crystal & space group & case & functional & magnetic moment per atom [Bohr magnetons per atom] \\
\hline
KMnF3 & Pm-3m & on the lattice of KCuF3 & DFT-PBE & 1.0 \\